We ran HSE06 (partly with r2SCAN force constants) + T-matrix and Boltzmann transport on the Ge(C) defect in 4H-SiC (4H, hex. C lattice site, uncharged, 1E+20 defects/cc) (remark: the same calculation in r2SCAN missed its lab check) and found that its lattice thermal conductivity at 300 K (perpendicular to c) is 198 W/(m K) and its lattice thermal conductivity at 300 K (along c) is 176 W/(m K).